crystal, space group, theory, net magnetization [μB/atom]
La3ZnO6, Cmc21, r²SCAN, 0.10
Co2C, Pnnm, r²SCAN, 0.00
Cd3 Mg2 S4 Te1, #1, r²SCAN, 0.00
Mn2 O5 P1, #15, r²SCAN+U, 0.00
Sc6CoGe2, P-62m, r²SCAN, 0.20
O5 P1 Sn1 V1, #2, r²SCAN+U, 0.00
olivine magnesium orthosilicate, -, r²SCAN, 0.00
TiTaAlC, P-3m1, r²SCAN, 0.00
intermetallic ZrCrMn, #6, r²SCAN, 0.01
copper iron oxide (Cu5FeO8), #216, r²SCAN+U, 0.21
tricalcium arsenate, #166, r²SCAN+rVV10, 0.00
La1 Mg1 O6 Ru1 Sr1, #7, r²SCAN, 0.00
thallous iodide, #225, r²SCAN, 0.00
zirconium iron germanide (Zr4Fe4Ge7), #139, r²SCAN, 0.00
radium manganese antimonide (RaMn2Sb2), #164, r²SCAN, 0.00
pyrite-type platinum dibismuthide, -, r²SCAN, 0.00